First-principles data

With ωB97X-D3(BJ), we obtain for gaseous BrF4⁻ (singlet, anion of: bromine tetrafluoride) a Br–F distance (center to ligand) of 1.894 angstrom, a minimum F-Br-F angle of 90 degrees and a largest F–Br–F bond angle of 180 degrees.